HSE06 gives Cl substituting for O (next to 1 Fe and 1 Nb) in Ba2FeNbO6 [P4/mmm] (16.7% Cl) (remark: not the ground state) a cell spin magnetic moment of 4.08 μB and a maximum spin magnetic moment on a single atom of 3.859 μB. PBEsol predicts that a N atom occupying an O lattice site (site 1 of 3) in monoclinic Si$_2$CO$_6$ [No. 5] (4.17% N) has a cell spin magnetic moment of 1 μB and a maximum spin magnetic moment on a single atom of 0.382 μB.